Simulation summary

HSE06+D3 run on tetragonal CHN (I4mm), at 2 GPa (remark: doubtful) finished: hole conductivity effective mass (directional harmonic mean) = 2.226 m0
r2SCAN+D3(BJ) run on C₂I₄O₂Pt₂ (C2/c) (remark: doubtful) finished: hole conductivity effective mass (directional harmonic mean) = 1.897 m0
optB88-vdW run on Cd₂Mg₃S₃Se₂ (Imm2), ε_biax = -1.6% in the (010) plane finished: hole conductivity effective mass (directional harmonic mean) = 0.505 m0
r2SCAN run on CdHg₃Zn₄Te₈ (P3m1) finished: hole conductivity effective mass (directional harmonic mean) = 0.149 m0, GH = 17.84 GPa, Young's modulus (Voigt–Reuss–Hill average) = 47.15 GPa, C11 = 67.75 GPa, C12 = 33.39 GPa
PBEsol run on LiHTe (Pmc2₁), +2.25% biaxial strain parallel to (100), zero out-of-plane strain finished: hole conductivity effective mass (directional harmonic mean) = 0.581 m0, elastic strain energy = 1.922 meV/atom, mean in-plane stress σ∥ (positive = tensile) = 0.708 GPa
MS0 run on BaSr₂CaS₄ (Cmmm) finished: hole conductivity effective mass (directional harmonic mean) = 0.609 m0
WC run on wurtzite AlN (P63mc), +3.38% shear strain between [11-20] and [1-100] finished: hole conductivity effective mass (directional harmonic mean) = 0.718 m0
r2SCAN run on Rb₂AgTlF₆ (C2/m), +2% [100] uniaxial strain (remark: doubtful) finished: hole conductivity effective mass (directional harmonic mean) = 1.825 m0
r2SCAN+D3(BJ) run on Ge₂S₃Se (Cm) finished: hole conductivity effective mass (directional harmonic mean) = 1.797 m0
r2SCAN run on K4NaLiB2P4 (Cm) finished: hole conductivity effective mass (directional harmonic mean) = 1.167 m0, median optical excitation energy = 4.583 eV
HSE06+D3 run on monoclinic benzene (C6H6) (P21/c), +3% biaxial strain in the (001) plane (remark: doubtful) finished: hole conductivity effective mass (directional harmonic mean) = 2.691 m0
r2SCAN run on Nb₂Rh₂GaBi (I4̄2d) finished: hole conductivity effective mass (directional harmonic mean) = 0.545 m0, GH = 63.34 GPa, Young's modulus (Voigt–Reuss–Hill average) = 168.1 GPa, C11 = 236.9 GPa, C12 = 126.7 GPa
LDA run on CuNCO (P2₁/m), +1.5% biaxial strain parallel to (001), zero out-of-plane strain finished: hole conductivity effective mass (directional harmonic mean) = 1.835 m0
rev-vdW-DF2 run on FeC4O4 (Ibam), -2% uniaxial strain along [100] finished: hole conductivity effective mass (directional harmonic mean) = 2.426 m0, elastic strain energy = 0.679 meV/atom, σ (uniaxial, tension positive) = -0.508 GPa
PBEsol run on Cu₂Al₂SiGeSe₈ (C2) finished: hole conductivity effective mass (directional harmonic mean) = 0.389 m0
r2SCAN+rVV10 run on FrCsMnF₅ (Pmmm), keeping the FrRbMnF₅ lattice (remark: doubtful) finished: hole conductivity effective mass (directional harmonic mean) = 2.634 m0